Computed values

S replacing O near the interface of amorphous Al$_{2}$O$_{3}$ on a single MoS$_{2}$ layer, at a depth of 6.6 Å in amorphous Al$_{2}$O$_{3}$ from interface 1, 3-fold coordinated by Al | TASK (remark: one site in one model; shallow levels aren't counted; includes a wider rearrangement of the stack) | most stable charge state for E$_{F}$ at the valence band maximum of monolayer MoS$_{2}$ 2 e | stable defect charge at E$_{C}$ − E$_{F}$ = 0 in 1L MoS$_{2}$ 0.00 e
O dangling bond (backed by two Hf) near the interface of amorphous HfO$_{2}$ on monolayer MoS$_{2}$, 1.2 Å into the a-HfO$_{2}$ from interface 2 | HISS (remark: one site in one model; shallow levels aren't counted; the defect moves or rebonds away from this site) | most stable charge state for E$_{F}$ at the valence band maximum of monolayer MoS$_{2}$ 1 e | stable defect charge at E$_{C}$ − E$_{F}$ = 0 in 1L MoS$_{2}$ -1 e